compound, method, Hirshfeld (stockholder) charge of molybdenum in the product [e]
the gas-phase addition Mo((CH3)3CN)2(N(CH3)2)2 + HCl → Mo((CH3)3CNH)((CH3)3CN)(N(CH3)2)2Cl, ωB97X-D3(BJ), 0.79